Computed values

[r²SCAN] orthorhombic In3Mg3Sn2 in No. 47: imaginary dielectric function ε_2 (interband only) at 0.5 eV = 122, imaginary dielectric function ε_2 (interband only) at 0.75 eV = 70, imaginary dielectric function ε_2 (interband only) at 1 eV = 59, imaginary dielectric function ε_2 (interband only) at 1.25 eV = 39, imaginary dielectric function ε_2 (interband only) at 1.5 eV = 27, imaginary dielectric function ε_2 (interband only) at 2 eV = 22
[r2SCAN+rVV10] monoclinic I4RbU in No. 12: shortest U–I bond length = 3.09 angstrom, shortest Rb–I bond length = 3.64 angstrom
[r²SCAN] sodalite-type ClGa3Li4O12Si3: r²SCAN bandgap excluding SOC = 5.25 eV
[r2SCAN+rVV10] monoclinic AgF6Ti in No. 12: crystallographic density D_x = 4.09 g/cm³
[r²SCAN] orthorhombic Ba3Sn13 in No. 38, Sn-119 Mossbauer data: average isomer shift relative to CaSnO3 or SnO2 = 2.61 mm/s
[r²SCAN] KDyMo2O8 in Pbcn: mean Bader charge on potassium atoms = 0.90 e, mean Bader charge on dysprosium atoms = 2.29 e, mean Bader charge on molybdenum atoms = 2.75 e, mean Bader charge on oxygen atoms = -1.09 e
[r²SCAN] tetragonal GaLa5Zn4 in No. 123: logarithmic derivative of the magnetic moment with respect to volume = 2.23, modulus of hydrostatic compression = 49.4 GPa
[r²SCAN] Bi2In3O8 in C2/m: net spin magnetisation including spin-orbit coupling = 0.65 μB per formula unit
[r²SCAN] cubic Cs2MnFe(CN)6 (cesium manganese(II) hexacyanoferrate(II)) in No. 225: n-type DOS effective mass = 8.2 m_0, CB effective density of states at room temperature = 5.9e+20 per cm³, splitting between the lowest CB and the next like-spin CB = 0.00 eV, opposite-spin CB edge relative to the overall CB minimum = 0.87 eV, hole effective mass = 8.1 m_0, density of states effective mass of holes = 15 m_0
[r²SCAN] Heusler AlMnNi2: nickel 3d density of states at the Fermi energy per eV per nickel atom = 1.03, manganese 3d density of states at the Fermi energy per eV per manganese atom = 0.29, aluminum 3p density of states at the Fermi energy per eV per aluminum atom = 0.40
[r²SCAN] tetragonal IrMgPtTi in No. 119: L* (CIELAB colour) = 78, CIELAB a* = 0.00, b* coordinate in CIELAB colour space = 2, C*_ab = 2
[r²SCAN] cubic HfMnPtRu in No. 216: unscreened plasma energy of the conduction electrons = 3.06 eV, lowest plasmon energy ħω_pl = 14.18 eV, total solar absorptance of an opaque surface = 45 %, visible light transmittance of a 10 nm film = 25 %, mean imaginary dielectric constant ε₂ due to interband transitions at wavelengths of 800 to 2500 nm = 39
[r²SCAN] orthorhombic BaF6RbZn in No. 74: formation energy = -2.94 eV per atom
[HSE] monoclinic Br2I4NiTl2 in No. 12: calculated bandgap = 0.00 eV
[r²SCAN] hexagonal BaSi6Y2 in No. 191: ħω_p = 5.20 eV, rms band velocity at the Fermi level = 6.61 ×10⁵ m/s, interconnect figure of merit ρλ = 12.8 ×10⁻¹⁶ Ω m², lowest Drude plasma frequency = 3.82 eV, maximum plasma frequency = 5.76 eV, resistivity–mean free path product along the best axis = 10.8 ×10⁻¹⁶ Ω m²
[r²SCAN] monoclinic CrLi2PaSe4 in No. 10: magnetisation μ_0M = 0.34 T, electron spin polarisation at ε_F = 100 %
[r²SCAN] trigonal C2Hf3N in No. 164: L* (CIELAB colour) = 57, CIELAB a* = 5, b* coordinate in CIELAB colour space = -2, C*_ab = 5
[r²SCAN] hexagonal GaHfPt in No. 190: Hf 5d orbital occupancy per atom = 2.9, mean energy of the filled hafnium 5d states measured from the Fermi level = -3.00 eV, Pt 5d orbital occupancy per atom = 8.8, mean energy of the filled platinum 5d states measured from the Fermi level = -4.33 eV, Ga 4s orbital occupancy per atom = 1.1, mean energy of the filled gallium 4s states measured from the Fermi level = -7.25 eV
[r²SCAN] ScNbNi2Sn2 in R3m: stiffness coefficient c11 = 232 GPa, stiffness coefficient c12 = 79.0 GPa, stiffness coefficient c13 = 79.4 GPa, stiffness coefficient c33 = 220 GPa, stiffness coefficient c44 = 82.3 GPa, stiffness coefficient c14 = 6.6 GPa
[r²SCAN] orthorhombic Cs2Nb4O11 in No. 74: mean Bader charge on cesium atoms = 0.91 e, mean Bader charge on niobium atoms = 2.86 e, mean Bader charge on oxygen atoms = -1.21 e
[r2SCAN+rVV10] trigonal BaBr6KLa in No. 163: n-type DOS effective mass = 37 m_0, CB effective density of states at room temperature = 5.6e+21 per cm³, energy difference between the first and second conduction bands = 0.00 eV, hole effective mass = 4.0 m_0, density of states effective mass of holes = 4.9 m_0, VB effective density of states at room temperature = 2.7e+20 per cm³
[r2SCAN+rVV10] KAs4O6Cl in P6/mmm: bulk-to-shear modulus ratio = 2.64, longitudinal acoustic velocity = 4.42 km s⁻¹, shear wave velocity = 2.22 km s⁻¹, average acoustic velocity = 2.49 km s⁻¹, characteristic Debye temperature Θ = 287 K, minimal lattice thermal conductivity (k_min) = 0.74 W/(m·K)
[r²SCAN] orthorhombic B2CeNi5 in No. 71: ħω_p = 3.12 eV, rms band velocity at the Fermi level = 2.81 ×10⁵ m/s, interconnect figure of merit ρλ = 14.8 ×10⁻¹⁶ Ω m², lowest Drude plasma frequency = 2.35 eV, maximum plasma frequency = 3.59 eV, resistivity–mean free path product along the best axis = 11.3 ×10⁻¹⁶ Ω m²
[r²SCAN] Pd6AlSe2 in I4mm: optical reflectivity R at 450 nm = 60 %, optical reflectivity R at 550 nm = 64 %, optical reflectivity R at 633 nm = 66 %, optical reflectivity R at 650 nm = 66 %